Computed values

r²SCAN gives CaMn2P2 [P-3m1] (-0.75% uniaxial strain along [0001]) a mean lateral strain ε_lat of 0.132 %.